crystal, symmetry, system, method, result
Nb2TiVO8, #8, [001] axis strained uniaxially by +0.75%, LDA, lattice constant a 12.26 Å; lattice constant b 3.845 Å; lattice constant c 6.575 Å; density 4.637 g/cm³; mean distance to the nearest neighbour 1.878 Å; shortest distance from Ti to its first shell of neighbours 1.760 Å
SbCrF7, #11, -, PBE+U, largest spin moment on one atom 3.770 μB
Ga3Al3P5As, #156, under biaxial strain of -0.5% in the (0001) plane, GFN1-xTB (tight binding), volume 21.8 Å³/atom
CsPbBr2I, #123, under biaxial strain of +1.6% in the (100) plane, GW (G0W0 from PBE), calculated band gap 2.14 eV